Calculated properties

When a Cl dopant on an O site (ClO) in La3SnO (R-3m) (1 in every 7 substituted) is calculated with HSE03, the DOS near EF (about ±0.4 eV) is 0.809 states/eV per atom.
We ran vdW-DF3-opt2 on the neutral O vacancy (VO) in Ba4Cu3O6Se (Im-3m) (28-atom supercell) and found that its DOS near EF (about ±0.4 eV) is 0.210 states/eV per atom.
When Se substituting for Te (site 1 of 2) in Sc4SiTe3 (I4/mmm) (1 in 15) is calculated with DFT-LDA, the DOS near EF (about ±0.4 eV) is 0.481 states/eV per atom.
When TaMoRh3Co3 (P-6m2) is calculated with AM05, the DOS near EF (about ±0.4 eV) is 0.925 states/eV per atom, the electron spin polarization in an energy window around EF is -4.94 % and the max. atomic spin moment ms is 0.451 Bohr magnetons.
When a La dopant on a Sr site (LaSr) in Sr2CoMoO6 (I4/m) (1 in every 6 substituted) is calculated with WC (remark: not the ground state), the DOS near EF (about ±0.4 eV) is 0.310 states/eV per atom, the electron spin polarization in an energy window around EF is -84.02 %, the total spin moment per cell is 8 Bohr magnetons and the max. atomic spin moment ms is 2.485 Bohr magnetons.
We ran HSE12 on WCrB (Pnma) and found that its DOS near EF (about ±0.4 eV) is 0.389 states/eV per atom.
We ran optPBE-vdW on CoRh2S4 (Fd-3m) and found that its DOS near EF (about ±0.4 eV) is 0.592 states/eV per atom.
When a neutral Mn vacancy in Mn6CN2 (P-31m) (27-atom cell) is calculated with r²SCAN, the DOS near EF (about ±0.4 eV) is 0.523 states/eV per atom, the electron spin polarization in an energy window around EF is -12.06 %, the total spin moment per cell is 43.17 Bohr magnetons and the max. atomic spin moment ms is 3.014 Bohr magnetons.